Ti<sub>6</sub>Ir<sub>7</sub>Ga<sub>16</sub> [Fm-3m, cubic] | Meep, on r2SCAN | wire-grid extinction ratio at 365 nm: 23.0 dB | wire-grid transmittance at 365 nm: 65 %
MnCo<sub>5</sub>Al<sub>4</sub> [R-3m, rhombohedral] | Meep, on r2SCAN | wire-grid extinction ratio at 365 nm: 29.0 dB | wire-grid transmittance at 365 nm: 65 %
Nb<sub>5</sub>Cu<sub>4</sub>Si<sub>4</sub> [I4/m, tetragonal] | Meep, on r2SCAN | wire-grid extinction ratio at 365 nm: 33.5 dB | wire-grid transmittance at 365 nm: 65 %
Tm<sub>4</sub>NiAl [F-43m, cubic] | Meep, on r2SCAN | wire-grid extinction ratio at 365 nm: 24.5 dB | wire-grid transmittance at 365 nm: 67 %